DFT results

Au₄BiSn (space group R3, rhombohedral) | DFT-PBE | electronic density of states near the Fermi level (within about 0.4 eV): 0.337 states/eV per atom
C₅Mo₆ (space group C2/m, monoclinic) | DFT-PBEsol | electronic density of states near the Fermi level (within about 0.4 eV): 0.578 states/eV per atom | G_H: 127.5 GPa | E_VRH: 320.9 GPa | Poisson's ratio from the Hill-averaged bulk and shear moduli: 0.258 | polycrystalline longitudinal elastic wave velocity v_l: 6.709 km/s | speed of sound (shear waves, polycrystal): 3.830 km/s
AsFe₂Li₂P (space group P4mm, tetragonal) | DFT-PBEsol | electronic density of states near the Fermi level (within about 0.4 eV): 0.555 states/eV per atom | spin polarisation near the Fermi level: -12.50 % | largest single-site spin moment (m_max): 0.129 μB
LaTe₃, antimony at the tellurium position (4-fold site) in a sheet, 1 in 24 | DFT-PBEsol | electronic density of states near the Fermi level (within about 0.4 eV): 0.655 states/eV per atom